Computed values

Q: What does r2SCAN+rVV10 with HSE06 band edges give for the Ni(111)/ML PtTe2 contact (remark: this method failed a lab check: a barrier's change between two contacts, against spectra)?
A: The barrier height Φ_Bn is 0.977 eV and the barrier height Φ_Bp is -0.326 eV.

Task: estimate the r2SCAN with HSE06 band edges result for the BeTe(001)–AuZn interface (remark: this method failed its lab check).
Answer: barrier height Φ_Bn 1.74 eV and barrier height Φ_Bp 0.67 eV